Simulation summary

Q: What does PET-MAD, by classical dynamics give for Bi2 Cu1 K1 Te4 [P2/m] (element: Cu, temperature: 600, vacancies: 0)?
A: The log₁₀ D_tr of Cu in the defect-free crystal at 600 K (uMLIP-MD, value or upper bound) is -5.36 cm²/s, the log₁₀ σ_ion of Cu (value or upper limit, 600 K, perfect crystal, uMLIP-MD) is -1.40 S/cm and the Cu diffusion activation energy E_a (defect-free crystal, universal MLIP MD) is 0.28 eV.